The (11-20) surface of Ti2PBi (P63/mmc) (7.3 Å film) was studied in PET-MAD-S 1.6 (machine-learned potential), where its surface energy γ equals 1.50 J m⁻².